Computed values

formula & case & functional & remark & result \\
\hline
amorphous In-Zn oxide (In:Zn = 5:1) & O atom (bonded to 3 In; 3.70 Å from the defect) at interstitial H (charge +1; as a hydroxyl; nearest metals Zn at 2.4 Å, In at 2.7 Å, In at 2.8 Å, In at 3.0 Å and In at 3.5 Å) & HSE06 on r2SCAN geometries & such values missed their lab check; a learned potential made the glass & NQCC C_Q for ¹⁷O 4.80 MHz \\
amorphous Ga2O3 & O atom (bonded to 3 Ga at 1.83 to 1.85 Å), defect-free, quenched sample 8 & LAK on r2SCAN geometries & such values missed their lab check; a learned potential made the glass & NQCC C_Q for ¹⁷O 4.79 MHz \\
In-Zn-O in the amorphous phase (In:Zn at. ratio 1:2) & O atom (bonded to 3 In and 1 Zn; 3.20 Å from the defect) at an O vacancy (charge +2; the missing O was bonded to 1 In and 3 Zn; nearest metals Zn at 1.6 Å, Zn at 2.2 Å, Zn at 2.2 Å, In at 3.2 Å and In at 3.3 Å) & HSE06 on r2SCAN geometries & such values missed their lab check; a learned potential made the glass; includes a lasting rearrangement of the glass & NQCC C_Q for ¹⁷O 3.00 MHz \\
amorphous In-Zn oxide (In:Zn = 2:1) & O atom (bonded to 1 In and 2 Zn; 3.97 Å from the defect) at interstitial H (charge +1; as a hydroxyl; nearest metals In at 2.6 Å, In at 2.6 Å, In at 2.7 Å, Zn at 2.8 Å and Zn at 2.9 Å) & DFT-r2SCAN & such values missed their lab check; a learned potential made the glass & NQCC C_Q for ¹⁷O 5.10 MHz; quadrupolar asymmetry parameter η$_{Q}$ 0.32 \\
a-InGaZnO (In:Ga:Zn = 3:2:1) & O atom (bonded to 3 In; 3.74 Å from the defect) at interstitial H (charge +1; as a hydroxyl; nearest metals Zn at 2.3 Å, Ga at 2.4 Å, In at 2.6 Å, Ga at 3.0 Å and In at 3.0 Å) & LAK on r2SCAN geometries & such values missed their lab check; a learned potential made the glass & NQCC C_Q for ¹⁷O 5.64 MHz \\
In-Ga-O in the amorphous phase (In:Ga at. ratio 1:1) & O atom (bonded to 2 In and 1 Ga at 1.86 to 2.19 Å), defect-free, quenched sample 5 & LAK on r2SCAN geometries & such values missed their lab check; a learned potential made the glass; the sign means little, as η is near 1 & NQCC C_Q for ¹⁷O -3.75 MHz \\
a-InGaZnO (In:Ga:Zn = 4:1:1) & O atom (bonded to 4 In at 2.13 to 2.35 Å), defect-free, quenched sample 5 & LAK on r2SCAN geometries & such values missed their lab check; a learned potential made the glass; the sign means little, as η is near 1 & NQCC C_Q for ¹⁷O 2.54 MHz \\
a-InGaZnO (In:Ga:Zn = 2:3:1) & O atom (bonded to 1 In and 2 Ga; 3.92 Å from the defect) at interstitial H (charge -1; as H on metal; nearest metals In at 1.9 Å, In at 1.9 Å, In at 2.8 Å, Ga at 3.0 Å and Ga at 3.1 Å) & LAK on r2SCAN geometries & such values missed their lab check; a learned potential made the glass; usually not the lowest form at this charge; includes a lasting rearrangement of the glass & NQCC C_Q for ¹⁷O 5.31 MHz \\